We ran r²SCAN on a nitrogen-on-carbon substitution next to a sulfur-on-carbon substitution in 4H-SiC (4H polytype, charge +1, on the C site with 4 Si at 1.88 to 1.90 Å and the C site with 4 Si at 1.89 Å, atom: Si with 2 C at 1.85 to 1.86 Å, 1 N at 1.87 Å, 3 Si at 2.40 to 2.58 Å and 1 S at 2.48 Å, 1.9 Å from the defect) and found that its ground-state partial charge on silicon from Bader analysis is 1.87 e and its Bader charge difference Δq of Si (defective minus pristine crystal) is -0.87 e.

We ran r2SCAN on r2SCAN+rVV10 geometries on a surface Si atom (bonded to 3 N, and to N of the adsorbate; 0.2 Å below the adsorbate-free surface's top heavy atom; one of 3 alike) beside intact adsorbed Zr(NEtMe)4 on clean β-Si3N4(0001) slab (coverage 0.67 per nm²) (remark: the surface is metastable, as it has a lower form; partly dissociated, with a bond stretched by over 18%) and found that its Bader effective charge of silicon in the ground state is 3.05 e, its final-state partial charge on Si from Bader analysis, including the charge of the core hole is 2.94 e and its peak-to-peak variation of the initial-state silicon 2p3/2 shift among like atoms is 0.06 eV.

When a surface Si atom (bonded to O, Si and Ge, and to F of the adsorbate; 1.5 Å below the adsorbate-free surface's top heavy atom) beside reacted XeF2 (split into Xe (with no bond to the surface), F (on Ge) and F (on Si)) on Si0.5Ge0.5(100), with OH on each dimer's Si and H on its Ge, on alternate sides of the row (coverage 0.82 per nm²) is calculated with r2SCAN on r2SCAN+rVV10 geometries (remark: one random arrangement of the alloy; other products may be lower), the Bader effective charge of silicon in the ground state is 1.66 e and the final-state partial charge on Si from Bader analysis, including the charge of the core hole is 1.12 e.